Computed values

Within r2SCAN+D4, antimony tritelluride (Sb2Te3) in P4/nmm is found to have a density of 6.77 g/cm³, an energy above competing phases of 180 meV/atom and a states at Fermi level of 0.47 per eV per atom. When Sb2Te3 (rhombohedral, R-3m) is measured, the density is 6.5 g/cm³.

Within r2SCAN+rVV10, Br3NW in P21/m is found to have a formation energy of -0.5 eV per atom.

KP2Pd2 in I4/mmm (no spin) was studied in r²SCAN, where its shear modulus equals 20 GPa and its Young's modulus equals 51 GPa.

Within PBE, MnO3Sc in P21/c is found to have a largest atomic moment of 3.02 μB, a magnetisation of 0.00 T and a lead of parallel spins over the best other order of -56 meV per magnetic atom. When MnO3Sc (hexagonal, P63cm) is measured, the ordered moment is 4 μB (for Mn, 4.2 K, approximate).

Within r2SCAN+rVV10, K2Zn3Te4 in P42/nnm is found to have a volume of 30 Å³ per atom.

Within r2SCAN+U, Fe3Li5O10Si2 in P1 is found to have a volume of 9 Å³ per atom.

Br6MnTi2 in C2/m was studied in r2SCAN+U+rVV10, where its volume equals 27 Å³ per atom.

Within r²SCAN, BaCu2P4 in Fddd is found to have a volume of 19 Å³ per atom.

Within r²SCAN, CoH6Li3 in R-3 (no spin) is found to have a formation energy of -0.4 eV per atom.

Within r2SCAN+D4, C4Cl8N2 in C2/m is found to have a formation energy of 0.0 eV per atom.

Within r²SCAN, HfCr6Be6 in Immm is found to have a formation energy of 0.0 eV per atom.

Within PBE, Nb2PdRuSn2 in I-42d is found to have a magnetic moment of 0.0 μB per atom.

Cl12Mn7 in R-3m was studied in r2SCAN+U+rVV10, where its density equals 3.12 g/cm³ and its energy above competing phases equals 47 meV/atom.

Within HSE06, Li2NaTaTe4 in P-42m is found to have a computed band gap of 2.4 eV.

Ge3LiMn8 in Immm was studied in r²SCAN, where its formation energy equals -0.1 eV per atom.

InPt2Sr2 in C2/c was studied in r²SCAN, where its formation energy equals -0.9 eV per atom.